* α-cristobalite SiO2(101) with 4.9 F per nm², ligand transfer F* + Sn(CH3)4 → CH3* + SnF(CH3)3, which hands CH3 to a top Si atom (originally bonded to 3 O and 1 F), 1.63 nm² cell: ωB97M-V//r2SCAN+rVV10 with a CCSD(T) cluster correction (remark: not checked against measurements) adsorption energy before reaction (negative if bound) -0.42 eV, reaction energy (from the separated reactants to the separated products) 0.37 eV, reaction energy (from the separated reactants to the adsorbed products, before desorption) -0.21 eV, desorption energy of the gaseous product 0.58 eV
* (2×1)-reconstructed Si(100) carrying one Cl on every dimer atom, etch step (*Si)2(*SiCl)SnCl + Cl(g) → Sn-Cl-Si, with the radical bridging the two atoms whose bond has parted (Cl• breaking the Sn-Si back bond, from the Sn side; Sn in place of the reacting Si atom), surface area of 1.18 nm² per cell: r2SCAN+rVV10 (remark: not checked against measurements; without the halogen atom's spin-orbit coupling) adsorption energy before reaction (negative if bound) -0.37 eV
* clean Ge(111)-2×2 with adatoms, reaction In(CH3)3(g) → In(CH3)2* + CH3* (dissociative adsorption; In(CH3)2 goes to the Ge rest atom and CH3 to the Ge adatom) at an adatom and the nearest rest atom (bare Ge and bare Ge), 1.66 nm² cell: RPBE//r2SCAN+rVV10 (remark: not checked against measurements) adsorption energy before reaction (negative if bound) 0.01 eV, reaction energy (from the separated reactants to the product) -0.73 eV